Computed values

* Y2PdAu3Al4 in P-4m2: DFT (r2SCAN) volume 19.2 Å³/atom
* rhombohedral PdAg$_{6}$Au$_{12}$ in R$\bar{3}$: DFT (r2SCAN) volume 17.3 Å³/atom
* C12H14CuN4O4 in Fdd2: r2SCAN+rVV10 volume 9.4 Å³/atom
* tetragonal Co$_{2}$NiCu in P4mm: DFT (r2SCAN) volume 10.9 Å³/atom
* CaV(AsO4)2 in C2/m: r2SCAN+U volume 12.8 Å³/atom
* orthorhombic Ba$_{2}$Au$_{3}$Si in Pmm2: DFT (r2SCAN) volume 27.9 Å³/atom
* trigonal Ag$_{2}$Zr(PO$_{4}$)$_{2}$ in P$\bar{3}$: DFT (r2SCAN) volume 14.3 Å³/atom
* DyPtP in P-6m2: DFT (r2SCAN) volume 18.9 Å³/atom
* Ac2CrTeO8 in P-1, #2: DFT (r2SCAN) volume 14.9 Å³/atom
* CsNiSbCl6 in P312: r2SCAN+U+rVV10 volume 32.2 Å³/atom
* BaCa3Ga2 in Cmmm: DFT (r2SCAN) volume 36.5 Å³/atom
* cubic TaSBr in F$\bar{4}$3m: DFT (r2SCAN) volume 22.6 Å³/atom